RPBE run on TaAs2(001) surface (C2/m, monoclinic), d_slab = 20.2 Å finished: vacuum work function = 4.80 eV
GGA-PBE run on PtNiGeSi (P21), (100) surface, 4.9 Å film finished: vacuum work function = 4.67 eV
r²SCAN run on PdCo2Si6(10-10) surface (P-3m1, trigonal), d_slab = 9.8 Å finished: vacuum work function = 5.03 eV
rSCAN run on ordered Hf0.5Ti0.5Si(100) surface (Pmn2_1, orthorhombic), d_slab = 7.4 Å finished: vacuum work function = 3.85 eV
r²SCAN run on ordered TiNiGe0.5Si0.5(010) surface (P2_1/m, monoclinic), d_slab = 5.5 Å finished: vacuum work function = 4.59 eV
LDA run on TiSSe (P6_3mc, hexagonal), two-dimensional (2D) nanosheet, 3L (remark: doubtful) finished: vacuum work function = 5.68 eV
GGA-PBE run on FeCo4(001) surface (Immm, orthorhombic), d_slab = 18.9 Å finished: vacuum work function = 4.43 eV
r²SCAN run on ZrWC2, (11-20) film, about 9 Å thick (on the ordered crystal's own axes), with V for the outermost W finished: vacuum work function = 3.39 eV
vdW-DF-cx run on CuO(101) surface (P4_2/mmc, tetragonal), d_slab = 5.0 Å finished: vacuum work function = 5.69 eV; vs measured: CuO (C2/c): work function = 5.34 eV (photoemission)
LDA run on HfPtGe2 (Pmn21), (010) surface, 11.7 Å film finished: vacuum work function = 4.14 eV
GGA-PBE run on AgAl(11-20) surface (R-3m, rhombohedral), d_slab = 7.4 Å finished: vacuum work function = 4.37 eV
r²SCAN run on ordered Hf0.5Ti0.5Si2(110) surface (F222, orthorhombic), d_slab = 4.3 Å finished: vacuum work function = 3.60 eV